HSE06@PBE gives a two-dimensional crystal of ZrSn2S6 (zirconium tin sulfide) (-0.5% biaxial strain in its plane) a calculated direct band gap of 2.369 eV. TPSS predicts that intermetallic PtCu (Pmmn) (remark: doubtful: it includes the strain energy of another functional's geometry) has a formation energy from the elements of -0.08 eV/atom.